With SevenNet-l3i5 (machine-learned potential), we obtain for a neutral In-on-Sb antisite defect (InSb) (site 1 of 2) in ordered InAs0.25Sb0.75 (P-1, no. 2) (32-atom cell, μi = μi(pure element)) (remark: doubtful) a defect formation enthalpy ΔHf of -0.39 eV.
Calculations on a neutral O monovacancy (v_O) (next to 1 V) in Sr4MoVO8 (Cmmm, no. 65) (28-atom cell, μi = μi(pure element)) with r²SCAN yield a defect formation enthalpy ΔHf of 5.54 eV.
With r²SCAN, we obtain for a neutral S monovacancy (VS) (site 1 of 3) in barium thiosilicate (P2_1/m, no. 11) (28-atom cell, μi = μi(pure element)) a defect formation enthalpy ΔHf of 3.27 eV.
With LDA, we obtain for a neutral Hg monovacancy (VHg) in mercury(II) oxide (C2/c, no. 15) (mercury-rich, 36 atoms/cell) (remark: doubtful: it includes the strain energy of another functional's geometry) a defect formation enthalpy ΔHf of 2.18 eV.
With LDA, we obtain for a neutral Y monovacancy (VY) (next to 7 Ag and 1 Ga) in Y4Ag3Ga (R-3m, no. 166) (32-atom cell, μi = μi(pure element)) (remark: doubtful: it includes the strain energy of another functional's geometry) a defect formation enthalpy ΔHf of 2.46 eV.
Calculations on a neutral In monovacancy (VIn) (site 1 of 7) in In7P2As4Sb (R3m, no. 160) (42-atom cell, μi = μi(pure element)) with r2SCAN+D4 (remark: doubtful: it includes the strain energy of another functional's geometry) yield a defect formation enthalpy ΔHf of 4.39 eV.
With r²SCAN, we obtain for a neutral Ru monovacancy (VRu) in RuCuAl6 (P2/m, no. 10) (32-atom cell, μi = μi(pure element)) a defect formation enthalpy ΔHf of 2.03 eV.
With PET-OMat-S (machine-learned potential), we obtain for neutral N at an interstitial site (N_i) in TaNb2Ir (P4_2/mmc, no. 131) (32-atom cell, μi = μi(pure element)) a defect formation enthalpy ΔHf of 0.91 eV.
Calculations on a neutral Si-on-Sn antisite defect (SiSn) in CdSnSiO5 (C2/c, no. 15) (48-atom cell, μi = μi(pure element)) with LDA (remark: doubtful: it includes the strain energy of another functional's geometry) yield a defect formation enthalpy ΔHf of -2.78 eV.
Calculations on a neutral Se monovacancy (VSe) (site 4 of 5) in Pb2Se5 (P1, no. 1) (lead-rich, 35 atoms/cell) with SevenNet-l3i5 (machine-learned potential) yield a defect formation enthalpy ΔHf of -0.08 eV.
Calculations on a neutral Ba monovacancy (VBa) in barium hafnium sulfide (R-3c, no. 167) (30-atom cell, μi = μi(pure element)) with MACE-MPA-0+D3(BJ) (machine-learned potential) yield a defect formation enthalpy ΔHf of 6.97 eV.
With SevenNet-0 (machine-learned potential), we obtain for a neutral As-on-S antisite defect (AsS) (next to 2 As and 1 In) in a sheet of InAsS3 (20-atom cell, μi = μi(pure element)) a defect formation enthalpy ΔHf of 0.69 eV.
Calculations on a neutral Si monovacancy (VSi) (site 2 of 3) in Ru6ZnSi5 (C2/m, no. 12) (24-atom cell, μi = μi(pure element)) with GGA-PBEsol yield a defect formation enthalpy ΔHf of 3.14 eV.
With HSE, we obtain for a neutral Au vacancy (site 2 of 4) in Au4AgCu2Sn5 (P3m1) (36-atom cell, from the pure elements) (remark: doubtful: it includes the strain energy of another functional's geometry) a defect formation enthalpy ΔHf of 0.55 eV.
Calculations on a neutral Si monovacancy (VSi) in Ge5Si (C2, no. 5) (silicon-rich, 48 atoms/cell) with r²SCAN yield a defect formation enthalpy ΔHf of 2.15 eV.
Calculations on a neutral Si monovacancy (VSi) (next to 6 Au and 3 Y) in YAuSi (P31m, no. 157) (27-atom cell, μi = μi(pure element)) with HSE (remark: doubtful: it includes the strain energy of another functional's geometry) yield a defect formation enthalpy ΔHf of 0.92 eV.